Simulation summary

compound, space group, theory, total magnetic moment per atom [μB per atom]
Mn2N, Pnnm, r2SCAN+SOC, 1.68